First-principles data

| Crystal | Symmetry | System | Method | Remark | Result |
|---|---|---|---|---|---|
| gallium(I) tetrachloroaluminate | Pnna | - | r²SCAN+rVV10 | - | first moment of the normalized gallium partial phonon density of states 57 cm⁻¹; first moment of the normalized aluminum partial phonon density of states 360 cm⁻¹; first moment of the normalized chlorine partial phonon density of states 160 cm⁻¹ |
| Al<sub>2</sub>YN<sub>3</sub> | Cmc2<sub>1</sub> | hole carriers | HSE06 + SOC | - | Seebeck coefficient at room temperature and a carrier concentration of 1e+18 cm⁻³ 536 μV K⁻¹; Seebeck coefficient at room temperature and a carrier concentration of 1e+19 cm⁻³ 340 μV K⁻¹; Seebeck coefficient at room temperature and a carrier concentration of 1e+20 cm⁻³ 167 μV K⁻¹; Seebeck coefficient at room temperature and a carrier concentration of 1e+21 cm⁻³ 78 μV K⁻¹ |
| HfMn2Si2 | I4/mmm | - | PBEsol | - | electron-phonon mass enhancement parameter λ of minority-spin carriers 0.21; minority-spin transport electron-phonon coupling constant 0.22 |
| Ba<sub>4</sub>LiSb<sub>3</sub>O<sub>12</sub> | Im-3m | - | r2SCAN | - | one-dimensional rms displacement of Li atoms at 0 K 0.112 Å; one-dimensional rms displacement of Ba atoms at 0 K 0.036 Å; one-dimensional rms displacement of Sb atoms at 0 K 0.028 Å; one-dimensional rms displacement of O atoms at 0 K 0.060 Å |
| beryllium phosphinate | P4<sub>1</sub>2<sub>1</sub>2 | - | r²SCAN+rVV10 and r²SCAN | - | largest longitudinal piezoelectric stress constant 0.00 C m⁻²; maximum longitudinal piezoelectric strain constant 0.0 pC/N; largest shear component of the piezoelectric strain tensor 1.8 pC/N; magnitude of d<sub>h</sub> 0.0 pC/N; largest longitudinal piezoelectric voltage constant 0.0 mV m/N; (k_t²)_max 0.0 % |
| Cd<sub>4</sub>TeSe<sub>3</sub> | R3m | hole carriers | r²SCAN + SOC | The undoped crystal's own electrons and holes change the coefficient by 10 μV/K or more up to 10¹⁹ per cm³ at 600 K and up to 10¹⁹ at 900 K, and the second set's often at heavier doping and lower temperature too. Those values, of which some even have their sign reversed, hang on the gap, and on giving electrons and holes the same relaxation time. r2SCAN usually makes a gap too narrow. HSE06 gives these bands a gap of 0.63 eV | Seebeck coefficient at 900 K and a carrier concentration of 1e+18 cm⁻³ -104 μV K⁻¹; Seebeck coefficient at 900 K and a carrier concentration of 1e+19 cm⁻³ 157 μV K⁻¹; Seebeck coefficient at 900 K and a carrier concentration of 1e+20 cm⁻³ 137 μV K⁻¹ |
| lithium magnesium orthosilicate | P2<sub>1</sub>/c | - | r2SCAN | - | max. phonon frequency 1042 cm⁻¹; highest longitudinal-optic mode frequency at the Brillouin zone centre 1042 cm⁻¹; centroid of the phonon DOS 470 cm⁻¹; Θ<sub>D</sub> from the first moment of the phonon DOS 902 K; width of the largest phonon bandgap 176 cm⁻¹; E<sub>ZPE</sub> 87.5 meV atom⁻¹ |
| AlZn<sub>2</sub>AgTe<sub>4</sub> | I-42m | electron transport | r²SCAN + SOC | - | Seebeck coefficient at 600 K and a carrier concentration of 1e+18 cm⁻³ -340 μV K⁻¹; Seebeck coefficient at 600 K and a carrier concentration of 1e+19 cm⁻³ -170 μV K⁻¹; Seebeck coefficient at 600 K and a carrier concentration of 1e+20 cm⁻³ -102 μV K⁻¹ |
| MgBaO<sub>2</sub> | P3<sub>1</sub>21 | temp. 600 K | r2SCAN | - | wavenumber below which modes carry 50% of the heat in a polycrystal with 100 nm grains 51 cm⁻¹; wavenumber below which modes carry 90% of the heat in a polycrystal with 100 nm grains 356 cm⁻¹ |
| Y<sub>3</sub>SbO<sub>7</sub> | Cmcm | - | r2SCAN | - | average on-site force constant of Y 215 N/m; average on-site force constant of Sb 619 N/m; average on-site force constant of O 203 N/m |
| chalcopyrite zinc silicon diphosphide | I-42d | - | r2SCAN | - | largest longitudinal piezoelectric stress constant 0.05 C m⁻²; maximum longitudinal piezoelectric strain constant 0.3 pC/N; largest shear component of the piezoelectric strain tensor 1.3 pC/N; magnitude of d<sub>h</sub> 0.0 pC/N; largest longitudinal piezoelectric voltage constant 3.2 mV m/N; (k_t²)_max 0.0 % |
| InFeCe<sub>3</sub>S<sub>7</sub> | P6<sub>3</sub> | temp. 300 K | r2SCAN | - | 100 × F<sub>cubic</sub>/F<sub>harmonic</sub> at classical thermal displacements 21; four-phonon percentage of the total scattering rate of heat-carrying phonons 7; Wigner coherence term as a percentage of total κ<sub>L</sub> 31 |
| HgAl2Te4 | I-4 | - | r2SCAN | - | powder SHG coefficient 64.2 pm/V; largest nonlinear optical coefficient d with fundamental and second harmonic polarised in the same direction 87.7 pm/V; Miller's rule coefficient Δ 0.166 pm/V |
| BaCaVO<sub>9</sub>P<sub>2</sub> | P2<sub>1</sub>/c | - | r²SCAN+U | - | one-dimensional rms displacement of Ba atoms at 298 K 0.097 Å; one-dimensional rms displacement of Ca atoms at 298 K 0.085 Å; one-dimensional rms displacement of V atoms at 298 K 0.073 Å; one-dimensional rms displacement of P atoms at 298 K 0.076 Å; one-dimensional rms displacement of O atoms at 298 K 0.101 Å |
| Y<sub>3</sub>LaS<sub>6</sub> | P2<sub>1</sub>/m | - | r2SCAN | - | La a-axis RMS displacement at 298 K 0.086 Å; rms vibrational amplitude of La in the b direction at 298 K 0.079 Å; La c-axis RMS displacement at 298 K 0.087 Å; Y a-axis RMS displacement at 298 K 0.090 Å; rms vibrational amplitude of Y in the b direction at 298 K 0.086 Å; Y c-axis RMS displacement at 298 K 0.085 Å |
| TeS | P1 | - | r²SCAN+rVV10 | - | percent change in lattice parameter a per 1% change in volume 0.44; Δb/b (%) per 1% ΔV/V 0.54; per cent change in c-axis length for a unit-cell volume change of 1 per cent -0.07 |
| Pb2Hg4O(NO3)6 | Fd-3m | - | r2SCAN | - | first moment of the normalized lead partial phonon density of states 56 cm⁻¹; first moment of the normalized mercury partial phonon density of states 84 cm⁻¹; first moment of the normalized nitrogen partial phonon density of states 916 cm⁻¹; first moment of the normalized oxygen partial phonon density of states 455 cm⁻¹ |
| Cu<sub>2</sub>SiTe<sub>2</sub>Se | Cmc2<sub>1</sub> | - | HSE06 + SOC | - | equilibrium electron-hole pair density of the undoped crystal at 600 K 1.1e+16 cm⁻³; equilibrium electron-hole pair density of the undoped crystal at 900 K 5.1e+17 cm⁻³ |
| SnGe<sub>2</sub>F<sub>6</sub> | C2/c | electron transport | HSE06 + SOC | - | Seebeck coefficient at room temperature and a carrier concentration of 1e+18 cm⁻³ -557 μV K⁻¹; Seebeck coefficient at room temperature and a carrier concentration of 1e+19 cm⁻³ -360 μV K⁻¹; Seebeck coefficient at room temperature and a carrier concentration of 1e+20 cm⁻³ -176 μV K⁻¹; Seebeck coefficient at room temperature and a carrier concentration of 1e+21 cm⁻³ -53 μV K⁻¹ |
| SnAl<sub>2</sub>O<sub>4</sub>F<sub>2</sub> | Pnma | temp. 300 K | r2SCAN | - | 100 × F<sub>cubic</sub>/F<sub>harmonic</sub> at classical thermal displacements 13; four-phonon percentage of the total scattering rate of heat-carrying phonons 3; Wigner coherence term as a percentage of total κ<sub>L</sub> 6 |
| VMoO5 | P4/n | V 2p3/2 core level | r²SCAN+U | - | E<sub>B</sub> measured from E<sub>VBM</sub> 517.02 eV |
| K2ZnBr4 | P21 | - | r²SCAN+rVV10 | - | first moment of the normalized potassium partial phonon density of states 101 cm⁻¹; first moment of the normalized zinc partial phonon density of states 154 cm⁻¹; first moment of the normalized bromine partial phonon density of states 92 cm⁻¹ |
| Ag2InBSe4 | I-4 | - | HSE06 + SOC | - | equilibrium electron-hole pair density of the undoped crystal at 900 K 4.3e+15 cm⁻³ |
| IrSb2 | P21/c | - | r²SCAN + SOC | The undoped crystal's own electrons and holes change the coefficient by 10 μV/K or more up to 10¹⁸ per cm³ at 600 K and up to 10¹⁹ at 900 K, and the second set's often at heavier doping and lower temperature too. Those values hang on the gap, and on giving electrons and holes the same relaxation time. HSE06 gives these bands a gap of 0.81 eV | σ/τ at zero doping and T = 300 K 5.9e-05 ×10¹⁸ per Ω m s; σ/τ at zero doping and T = 600 K 0.057 ×10¹⁸ per Ω m s; σ/τ at zero doping and T = 900 K 0.69 ×10¹⁸ per Ω m s |